A Zn atom (bonded to 4 O; 3.99 Å from the defect) at interstitial H (charge +1; as a hydroxyl; nearest metals Ga at 2.6 Å, In at 2.8 Å, Ga at 2.9 Å, Zn at 3.0 Å and Zn at 3.4 Å) in amorphous InGaZnO4 with a low mass density of 4.75 g cm⁻³ was studied in DFT-r2SCAN (remark: such values missed their lab check; a learned potential made the glass), where its ⁶⁷Zn NQCC (C_Q) equals 33.1 MHz and its EFG asymmetry parameter η equals 0.33.